formula & symmetry & case & functional & remark & result & experimental value \\
\hline
IrRuSc$_{2}$ & No. 123 & - & BEEF-vdW & without LO-TO splitting & top optical phonon 320 cm-1 & - \\
MgYPdCu & F-43m & - & GGA-PBEsol & - & density of states within about 0.2 eV of the Fermi level 0.616 states/eV per atom; mean Fermi velocity 5.938 10⁵ m/s; shear modulus (Hill average) 23.40 GPa; Young's modulus (Hill average) 64.45 GPa; elastic constant C11 119.9 GPa; elastic constant C12 71.28 GPa & - \\
LiSmS2 & R-3m & +3.38% shear strain between [0001] and [11-20] & SevenNet-0 (machine-learned potential) & without LO-TO splitting & top optical phonon 270 cm-1 & - \\
Sr$_{2}$SI$_{2}$ & No. 164 & - & LDA & - & lowest optical phonon at the zone centre (negative if imaginary) 48.43 cm⁻¹ & - \\
ordered Hg$_{0.5}$Zn$_{0.5}$S$_{0.25}$Te$_{0.5}$Se$_{0.25}$ & No. 6 & - & LDA & doubtful: it includes the strain energy of another functional's geometry & energy of formation -0.33 eV/atom & - \\
IrPt2Al2 & P-3m1 & at 20 GPa & sX-LDA & - & volume 13.4 Å³/atom & - \\
GaPOTeSe$_{2}$ & No. 1 & - & TM & - & volume 24.7 Å³/atom & - \\
TiIrCoIn & F-43m & - & r²SCAN & - & calculated band gap 0.00 eV & - \\
ThCaCs$_{2}$Se$_{4}$ & No. 10 & - & GGA-PBEsol & - & bulk modulus 34 GPa & - \\
ordered Sr$_{0.5}$Ca$_{0.5}$YAu$_{2}$Zn$_{2}$ & No. 12 & - & r²SCAN & - & energy of formation -0.69 eV/atom & - \\
ordered Cd$_{0.5}$Zn$_{0.5}$S & No. 115 & - & PET-OMat-S (machine-learned potential) & - & volume 23.0 Å³/atom & - \\
AlZnCuSc & No. 216 & - & r²SCAN & - & lowest optical phonon at the zone centre (negative if imaginary) 130.7 cm⁻¹; electron-phonon coupling constant λ 0.272; electrons' mean free path at 300 K 12.38 nm & - \\
ordered Ga$_{0.5}$Al$_{0.5}$Sb$_{0.75}$As$_{0.25}$ & No. 25 & - & r2SCAN+SOC & doubtful: it includes the strain energy of another functional's geometry & energy of formation -0.29 eV/atom & - \\
MnPd$_{5}$ & No. 65 & - & SevenNet-l3i5 (machine-learned potential) & - & lowest optical phonon at the zone centre (negative if imaginary) 118.9 cm⁻¹ & - \\
hcp Ar & P63/mmc & - & PBEsol+D3(BJ) & without LO-TO splitting & top optical phonon 71 cm-1 & - \\
MgLuNO & No. 123 & - & GGA-PBEsol & - & energy of formation -2.23 eV/atom & - \\
ordered Mg$_{0.5}$Hg$_{0.5}$O & No. 166 & ε_[1$\bar{1}$00] = +1%, uniaxial & SCAN+rVV10 & - & energy relative to the unstrained cell 0.441 meV/atom; uniaxial stress, positive in tension 1.381 GPa & - \\
HfZr5Rh4Cu2 & I4mm & +4.5% biaxial strain in the (110) plane, other dimensions held & HSE & - & density of states within about 0.4 eV of the Fermi level 0.666 states/eV per atom; energy relative to the unstrained cell 64.57 meV/atom; mean in-plane stress, positive in tension 12.07 GPa & - \\
Na3Cd2Cl7 & I4/mmm & - & r²SCAN & - & mean electron mass 0.47 m_e & - \\
AlGa$_{2}$In$_{3}$P$_{6}$ & No. 21 & - & GW (G0W0 from r2SCAN) & - & calculated band gap 2.07 eV & - \\
MgAg2SiTe4 & I-42m, #121 & - & SCAN & - & hole mass (harmonic mean over directions) 0.262 m_e & - \\
Mg2ZnIn2Se6 & P1 & - & LDA+U & - & mean electron mass 0.13 m_e & - \\
hcp gold & No. 194 & - & GGA-PBEsol & - & density of states within about 0.2 eV of the Fermi level 0.297 states/eV per atom; mean Fermi velocity 12.91 10⁵ m/s; shear modulus (Hill average) 30.24 GPa; Young's modulus (Hill average) 85.73 GPa; Poisson's ratio (Hill average) 0.418; longitudinal speed of sound in a polycrystal 3.336 km/s & Au (Fm-3m): shear modulus 27 GPa (polycrystal, pure, annealed), Young's modulus 79 GPa (annealed), longitudinal speed of sound 3.24 km/s (approximate); Au (phase not stated): Poisson's ratio 0.42 (298 K, 99.8% purity) \\
ordered MgS$_{0.25}$Se$_{0.5}$Te$_{0.25}$ & No. 115 & uniaxial strain ∥ [110]: +1.6%, transverse dimensions constant & r²SCAN & - & static permittivity 7.0 & - \\